Calculated properties

crystal & space group & system & method & remark & substitutional energy [eV] \\
\hline
SnNiBaGe$_{2}$ & I4mm & Co incorporated on the Ni sublattice, 1 in 5 & HSE06 & - & 1.2 \\
L12 Cu$_{3}$Au & Pm-3m & Lu incorporated on the Au sublattice, 1 in 8 & PBEsol & doubtful & 0.0 \\